First-principles data

## a-GaZnO (Ga:Zn = 2:1), O atom (bonded to 1 Ga and 3 Zn; 3.50 Å from the defect) at interstitial H (charge -1; as a hydroxyl; nearest metals Ga at 2.4 Å, Ga at 2.6 Å, Ga at 2.8 Å, Ga at 2.9 Å and Ga at 3.1 Å)
r²SCAN results
remark: such values missed their lab check; a learned potential made the glass; metals trap two of the electrons
¹⁷O quadrupole coupling constant (C_Q): -3.45 MHz
asymmetry ηQ of the quadrupole coupling tensor: 0.47

## a-InZnO (In:Zn = 1:5), O atom (bonded to 2 In and 2 Zn; 3.83 Å from the defect) at an O vacancy holding one H (charge -1; as H on metal; the missing O was bonded to 4 Zn; nearest metals Zn at 1.7 Å, Zn at 1.8 Å, Zn at 1.9 Å, Zn at 2.1 Å and Zn at 3.2 Å)
LAK on r2SCAN geometries results
remark: such values missed their lab check; a learned potential made the glass; it may ionize in a larger cell; metals trap two of the electrons, and in HSE06 such forms are almost never as stable as charge +1
¹⁷O quadrupole coupling constant (C_Q): 2.42 MHz